1. AgCu7 (space group Cmmm, No. 65), neutral C interstitial, 32-atom cell: GGA-PBEsol density of states within about 0.4 eV of the Fermi level 0.305 states/eV per atom
2. WAl5 (space group P6322, No. 182), Sb incorporated on the W sublattice, 1 in 8: OFR2 density of states within about 0.4 eV of the Fermi level 0.319 states/eV per atom
3. TiIr2Al (space group I4/mmm, No. 139), Ru incorporated on the Ir sublattice, 1 in 16: MVS density of states within about 0.4 eV of the Fermi level 0.271 states/eV per atom
4. Ni4AuZn3 (space group Pmma, No. 51), neutral Ni antisite on the Zn site (site 3 of 3), 32-atom cell: OFR2 density of states within about 0.4 eV of the Fermi level 0.786 states/eV per atom
5. WTiMo2Se7S (space group P1, No. 1), far pair: rev-vdW-DF2 density of states within about 0.4 eV of the Fermi level 0.373 states/eV per atom
6. In2GaP2As (space group P-3m1): HSE density of states within about 0.4 eV of the Fermi level 0.368 states/eV per atom
7. SrNi3Si2 (space group P63/mmc, No. 194): r2SCAN+rVV10 density of states within about 0.4 eV of the Fermi level 0.448 states/eV per atom
8. CsHg (space group P-1, No. 2), Au incorporated on the Hg sublattice (7-fold site), 1 in 16: r²SCAN density of states within about 0.4 eV of the Fermi level 0.691 states/eV per atom
9. Ta2Te3, S substituting for Te (site 1 of 3) in a sheet, 1 in 18: r²SCAN density of states within about 0.4 eV of the Fermi level 0.333 states/eV per atom
10. La6Au3Cd2Cu10Sn9 (space group C2, No. 5), middle pair: GGA-PBEsol density of states within about 0.4 eV of the Fermi level 0.430 states/eV per atom
11. Ti3Nb2Al2C3 (space group R-3m, No. 166): optB88-vdW density of states within about 0.4 eV of the Fermi level 0.363 states/eV per atom
12. MoReS3Te (space group Pm, No. 6): SCAN+rVV10 density of states within about 0.4 eV of the Fermi level 0.558 states/eV per atom
13. TiTa2Nb3C3 (space group R3, No. 146), neutral Ti vacancy, 36-atom cell: GGA-PBEsol density of states within about 0.4 eV of the Fermi level 0.594 states/eV per atom
14. RhPdNi2Ge2 (space group P4mm), neutral Rh vacancy, 24-atom cell: GGA-PBEsol density of states within about 0.4 eV of the Fermi level 0.373 states/eV per atom
15. TaSn3S6Se2, sheet: HSEsol density of states within about 0.4 eV of the Fermi level 0.125 states/eV per atom
16. CoPt3 (space group Pm-3m, No. 221), Bi incorporated on the Pt sublattice, 1 in 24: HSE density of states within about 0.4 eV of the Fermi level 0.468 states/eV per atom, spin polarisation near the Fermi level 0.07 %, net spin moment of the cell 25.42 μB, largest spin moment on one atom 2.499 μB
17. Mo3Cr2N5 (space group P-6m2, No. 187), neutral C interstitial, 40-atom cell: optB86b-vdW density of states within about 0.4 eV of the Fermi level 0.638 states/eV per atom
18. Nb2V3Fe (space group R-3m, No. 166), Os incorporated on the Fe sublattice, 1 in 4: r²SCAN density of states within about 0.4 eV of the Fermi level 0.919 states/eV per atom
19. RhNi3Se8 (space group P-3m1), neutral Se-on-Ni antisite, 36-atom cell: r2SCAN+D3(BJ) density of states within about 0.4 eV of the Fermi level 0.376 states/eV per atom
20. ordered Mo0.5W0.5Rh2 (space group P-1, No. 2): r²SCAN density of states within about 0.4 eV of the Fermi level 0.717 states/eV per atom, energy of mixing from MoRh2 and WRh2 in the Cmcm structure -0.232 meV/atom
21. MgTi2O4 (space group Fd-3m, No. 227), Mn incorporated on the Ti sublattice, 25% Mn: PBEsol+U density of states within about 0.4 eV of the Fermi level 0.212 states/eV per atom, spin polarisation near the Fermi level 93.93 %, net spin moment of the cell 6.998 μB, largest spin moment on one atom 4.423 μB
22. FeAl6 (space group Cmcm, No. 63), Sn incorporated on the Fe sublattice, 16.7% Sn: HSE density of states within about 0.4 eV of the Fermi level 0.324 states/eV per atom
23. WPt6Zn (space group P4/mmm, No. 123), neutral He interstitial, 32-atom cell: LDA density of states within about 0.4 eV of the Fermi level 0.565 states/eV per atom
24. Ti4VAl2C3 (space group R3m, No. 160), neutral C vacancy (site 2 of 3), 40-atom cell: r²SCAN density of states within about 0.4 eV of the Fermi level 0.436 states/eV per atom
25. Al2GaPN2 (space group C2): HSE density of states within about 0.4 eV of the Fermi level 0.099 states/eV per atom
26. Ba2Pt4NiGe3 (space group P-4m2, No. 115), neutral Ge vacancy (5-fold site), 30-atom cell: GGA-PBEsol density of states within about 0.4 eV of the Fermi level 0.729 states/eV per atom
27. CuAl7 (space group P4/mmm, No. 123): vdW-DF (remark: doubtful) density of states within about 0.4 eV of the Fermi level 0.347 states/eV per atom
28. CaTi2O4 (space group Cmcm, No. 63): MS-B86bl density of states within about 0.4 eV of the Fermi level 0.396 states/eV per atom
29. Ag9PdCu6 (space group C2/m, No. 12), far pair: GGA-PBEsol (remark: doubtful) density of states within about 0.4 eV of the Fermi level 0.268 states/eV per atom
30. Ti6Pt7Al16 (space group Fm-3m, No. 225), Ag incorporated on the Pt sublattice (site 1 of 2), 1 in 7: SCAN density of states within about 0.4 eV of the Fermi level 0.318 states/eV per atom
31. La3Pt3Bi4 (space group I-43d): LAK density of states within about 0.4 eV of the Fermi level 0.806 states/eV per atom
32. LaCo4B4 (space group P42/n): r2SCAN+rVV10 density of states within about 0.4 eV of the Fermi level 0.506 states/eV per atom